Simulation summary

## 6H-carborundum (No. 186), electron carriers
HSE06 + SOC results
peak thermoelectric power factor per relaxation time at 300 K: 16 ×10¹⁰ W/(m K² s)
peak thermoelectric power factor per relaxation time at 600 K: 40 ×10¹⁰ W/(m K² s)
peak thermoelectric power factor per relaxation time at 900 K: 67 ×10¹⁰ W/(m K² s)

## monoclinic gadolinium orthosilicate (No. 15)
r2SCAN and HSE06 results
high-frequency dielectric constant ε∞: 3.28
ε_ion: 8.74
optical index n: 1.81
optical anisotropy Δn: 0.034
reflectance R (hν < Eg): 0.083
electronic contribution to the polarizability: 11.5 Å³ per formula unit
expt.: Gd2SiO5 (P21/c): refractive index = 1.85 (298 K, Ce-activated)

## rhombohedral ordered Mg0.5Cd0.5Se (No. 160)
r2SCAN+rVV10 results
volume per atom: 27.2 Å³/atom

## monoclinic TeSe2 (No. 5)
r2SCAN+rVV10 results
first moment of the normalized tellurium partial phonon density of states: 96 cm⁻¹
first moment of the normalized selenium partial phonon density of states: 125 cm⁻¹

## trigonal Mo3Se2S4 (No. 156)
r2SCAN+rVV10 results
volume per atom: 19.5 Å³/atom

## Chevrel-phase Mo3Se4, T/K = 300
r2SCAN meta-GGA results
remark: metallic, and in good metals electrons carry most of the heat; the lattice part leaves out scattering by electrons, so may be too high
a-axis phonon thermal conductivity κph: 3.5 W/m·K
lattice thermal conductivity along the b axis: 3.5 W/m·K
lattice part of the thermal conductivity along c: 3.9 W/m·K

## orthorhombic Zr2PrF11 (No. 72)
r2SCAN meta-GGA results
ω_max: 649 cm⁻¹
highest zone-center longitudinal optical phonon frequency: 648 cm⁻¹
centroid of the phonon DOS: 272 cm⁻¹
Debye temperature ΘD based on the mean phonon frequency ⟨ω⟩: 521 K
maximum phonon gap: 73 cm⁻¹
energy of zero-point lattice vibrations: 50.5 meV atom⁻¹

## monoclinic Zr2Hf2C3 (No. 12)
r2SCAN meta-GGA results
ħω_max: 79 meV